Ni$_3$Ti$_5$ [P4/mmm, tetragonal] by MACE-MPA-0 (machine-learned potential) -> shear modulus (Hill average) 37.76 GPa, Young's modulus (Hill average) 103.7 GPa, elastic constant C11 193.9 GPa, elastic constant C12 108.1 GPa, elastic constant C13 122.7 GPa, elastic constant C33 144.8 GPa
AlInMgSeS$_3$ [P1, triclinic] by PBEsol -> shear modulus (Hill average) 16.81 GPa, Young's modulus (Hill average) 43.35 GPa, highest zone-centre vibration of the computed cell 441.0 cm⁻¹, energy of mixing from MgInAlSe4 and MgInAlS4 in the I-4 structure 1.902 meV/atom, Poisson's ratio (Hill average) 0.290, longitudinal speed of sound in a polycrystal 4.129 km/s
Ga$_2$Se$_2$S$_3$ [C2/m, monoclinic] by MACE-MPA-0+D3(BJ) (machine-learned potential) -> shear modulus (Hill average) 15.06 GPa, Young's modulus (Hill average) 38.35 GPa, highest zone-centre vibration of the computed cell 329.7 cm⁻¹, Poisson's ratio (Hill average) 0.274
SrSc2HfO6 [R-3] by PBEsol -> shear modulus (Hill average) 57.05 GPa, Young's modulus (Hill average) 144.6 GPa, elastic constant C11 271.0 GPa, elastic constant C12 85.64 GPa, elastic constant C13 39.88 GPa
GaAuYMg [F-43m, cubic] by PBEsol -> shear modulus (Hill average) 29.27 GPa, Young's modulus (Hill average) 78.41 GPa, elastic constant C11 105.3 GPa, elastic constant C12 69.36 GPa, elastic constant C44 40.56 GPa, Poisson's ratio (Hill average) 0.339
In$_2$NiPd [Fm-3m, cubic] by MACE-MPA-0 (machine-learned potential) -> shear modulus (Hill average) 27.31 GPa, Young's modulus (Hill average) 75.99 GPa, elastic constant C11 132.3 GPa, elastic constant C12 108.2 GPa, elastic constant C44 46.76 GPa, Poisson's ratio (Hill average) 0.391
Cr$_2$V [I4/mmm, tetragonal] by PET-OMAD-S (machine-learned potential) -> shear modulus (Hill average) 69.41 GPa, Young's modulus (Hill average) 188.7 GPa, elastic constant C11 384.7 GPa, elastic constant C12 145.2 GPa, elastic constant C13 143.5 GPa, elastic constant C33 379.8 GPa
Al$_3$P$_2$N [P-4m2, tetragonal] by PBEsol -> shear modulus (Hill average) 58.79 GPa, Young's modulus (Hill average) 150.3 GPa, elastic constant C11 200.7 GPa, elastic constant C12 67.81 GPa, elastic constant C13 81.53 GPa
MgCu2GeTe4 [I-42m] by PBEsol -> shear modulus (Hill average) 19.53 GPa, Young's modulus (Hill average) 52.01 GPa, elastic constant C11 68.69 GPa, elastic constant C12 44.82 GPa, elastic constant C13 42.77 GPa, elastic constant C33 66.13 GPa
antifluorite potassium selenide [Fm-3m, cubic] by PBEsol -> shear modulus (Hill average) 8.75 GPa, Young's modulus (Hill average) 22.49 GPa, elastic constant C11 30.74 GPa, elastic constant C12 10.81 GPa, elastic constant C44 8.02 GPa, highest zone-centre vibration of the computed cell 152.9 cm⁻¹
ordered Cu$_2$ZnSnSe$_{3.5}$S$_{0.5}$ [P1, triclinic] by PET-MAD-S 1.6+D3(BJ) (machine-learned potential) -> shear modulus (Hill average) 24.25 GPa, Young's modulus (Hill average) 64.63 GPa, highest zone-centre vibration of the computed cell 299.7 cm⁻¹, energy of mixing from Cu2ZnSnS4 and Cu2ZnSnSe4 in the Pmn21 structure 2.542 meV/atom, Poisson's ratio (Hill average) 0.332, longitudinal speed of sound in a polycrystal 4.151 km/s
ZnAuSr$_2$ [R3m, rhombohedral] by PET-OMat-S (machine-learned potential) -> shear modulus (Hill average) 9.16 GPa, Young's modulus (Hill average) 23.73 GPa, elastic constant C11 51.00 GPa, elastic constant C12 25.00 GPa, elastic constant C13 9.06 GPa, elastic constant C33 17.83 GPa
Ca$_2$PI [R3m, rhombohedral] by PET-OMAD-S (machine-learned potential) -> shear modulus (Hill average) 13.38 GPa, Young's modulus (Hill average) 35.36 GPa, elastic constant C11 67.95 GPa, elastic constant C12 19.93 GPa, elastic constant C13 15.84 GPa, elastic constant C33 59.76 GPa
SnNi$_3$CoY [P2/m, monoclinic] by PET-OMat-S (machine-learned potential) -> shear modulus (Hill average) 61.10 GPa, Young's modulus (Hill average) 159.2 GPa, highest zone-centre vibration of the computed cell 309.4 cm⁻¹, energy of mixing from YNi4Sn and YCo4Sn in the Cmmm structure 8.712 meV/atom, Poisson's ratio (Hill average) 0.303, longitudinal speed of sound in a polycrystal 5.176 km/s
InRu$_2$W [P4/mmm, tetragonal] by PET-OMat-S (machine-learned potential) -> shear modulus (Hill average) 62.31 GPa, Young's modulus (Hill average) 167.5 GPa, elastic constant C11 287.3 GPa, elastic constant C12 106.0 GPa, elastic constant C13 163.2 GPa, elastic constant C33 189.6 GPa
CdK$_4$As$_2$ [R-3m, rhombohedral] by PET-OMAD-S (machine-learned potential) -> shear modulus (Hill average) 7.18 GPa, Young's modulus (Hill average) 18.56 GPa, elastic constant C11 26.13 GPa, elastic constant C12 8.45 GPa, elastic constant C13 7.77 GPa, elastic constant C33 34.91 GPa